Simulation summary

crystal	symmetry	method	volume [Å³ per atom]
trigonal Fe3Co10Mn	P3m1, no. 156	PET-OMat-S (machine-learned potential)	10.7